AuCu2GaS4 in Ama2 by HSE06 hybrid DFT (remark: doubtful: it includes the strain energy of another functional's geometry) → ΔH_f -0.28 eV per atom
ordered Ba0.5Sr0.5Cd in R3m, no. 160 by r2SCAN meta-GGA → single-crystal elastic constant C13 8.92 GPa, single-crystal elastic constant C33 12.78 GPa, single-crystal elastic constant C44 5.61 GPa, Poisson's ratio (Voigt–Reuss–Hill average) 0.271, isotropic aggregate V_P 2.436 km/s, v_t (polycrystal) 1.365 km/s
Rb3SbSeTe3 in R3m, no. 160 by DFT (PBEsol) → ΔH_f -0.67 eV per atom
W5Ta in C2/m, no. 12 by HSE12s → frequency of the lowest Γ-point optical mode (negative values denote imaginary frequencies) 140.1 cm^-1
C2H8N2 in P21/c, no. 14, external pressure of 4 GPa by HSE06+D3 (remark: doubtful) → hole effective mass (harmonic mean over directions) 1.004 m_e
SnCdAu2S4 in Pmn21, no. 31, with the lattice vectors of Au2CdGeS4 by DFT (PBEsol) → computed bandgap 0.53 eV
Al3Te2Se2 in C2/m, -0.75% biaxial strain in the (100) plane by HSE06 hybrid DFT → computed bandgap 0.00 eV
TiSc4AsTe2 in P2/m, no. 10 by HSE06 hybrid DFT (remark: not the ground state) → ΔH_f -0.80 eV per atom
HgGeSe in Pmn21, no. 31, +2.4% (001) biaxial strain by DFT (PBEsol) → V/N 25.8 Å3/atom
AuAsSe4 in C2/c, no. 15 by SevenNet-l3i5 (machine-learned potential) (remark: doubtful: it relaxed to a cell whose proportions differ from the given one's by over 8%) → Voigt–Reuss–Hill shear modulus 6.55 GPa, Hill-averaged Young's modulus 16.39 GPa, Poisson's ratio (Voigt–Reuss–Hill average) 0.251, isotropic aggregate V_P 1.827 km/s, v_t (polycrystal) 1.053 km/s, Debye temperature from elastic constants 115.3 K
TaSi3C4 in Amm2, no. 38, external pressure of 6 GPa by BEEF-vdW → DOS within ~0.2 eV of E_F 0.257 states/eV per atom
CrV2WN4 in P3m1, P3m1 order with 9% unlike pairs by r2SCAN meta-GGA → DOS within ~0.4 eV of E_F 0.560 states/eV per atom, E_rel (reference: P-6m2 ordering, 18% unlike pairs) 13.14 meV per atom
CdAgCsSe2 in I-4m2, no. 119, with the lattice vectors of CsAgCdTe2 by DFT (PBEsol) → median optical transition energy 4.190 eV
C10H4Sb2S2 in P21/c by r²SCAN+D3(BJ) → DOS within ~0.4 eV of E_F 0.087 states/eV per atom
cubic perovskite BaNbO3 in Pm-3m, at 2 GPa by r2SCAN meta-GGA → DOS within ~0.2 eV of E_F 0.249 states/eV per atom, Voigt–Reuss–Hill shear modulus 103.6 GPa, Hill-averaged Young's modulus 263.8 GPa, single-crystal elastic constant C11 365.6 GPa, single-crystal elastic constant C12 108.1 GPa, single-crystal elastic constant C44 89.49 GPa
Cu2V in Cmcm, no. 63 by MACE-MPA-0 (machine-learned potential) → bulk modulus B_0 140 GPa